First-principles data

SmOF in R-3m, No. 166, Nb incorporated on the Sm sublattice (Nb_Sm) by the study of a defect in HSE06 (with r²SCAN's lattice and size correction) (remark: 4f levels left out) → donor level below the CBM (HSE06) 2.20 eV, defect acceptor ionization energy EA − EV calculated with HSE06 5.60 eV, HSE06 ionization energy of the deepest defect level, measured from the nearer band edge 2.72 eV
Sn2GeO6 in P42/mnm, No. 136 by HSE06 → calculated bandgap energy 2.9 eV